## the aqueous cleavage of the Si-O bond of Si(SiH3)3-OH (a cluster model of silicon) by acid hydrolysis with H3O⁺, 3 further explicit waters, etchant at 1 mol/L, associative path
PBE0-D3(BJ)/SMD//B3LYP-D4 results
remark: this method missed its lab check; rough, as its top isn't a saddle; probably too high, as the hydronium must stay beside the bond
Gibbs energy barrier at 25 °C (largest rise from the reactants or any minimum reached first): 79.9 kJ/mol
log10 of the Eyring rate per bond in s⁻¹ (25 °C, 1 mol/L of etchant): -1.2

## the aqueous cleavage of the Ge-Ge bond of Ge(OH)F2-GeH3 (a cluster model of germanium) by HF2⁻, 3 further explicit waters, etchant at 1 mol/L, an alternative to the lowest path found, associative path
PBE0-D3(BJ)/SMD//B3LYP-D4 results
remark: this method missed its lab check; rough, as a constrained structure stands in for a saddle; ωB97M-V's barriers for Ge and SiGe are far above those from measured etch rates
Gibbs energy barrier at 25 °C (largest rise from the reactants or any minimum reached first): 142.8 kJ/mol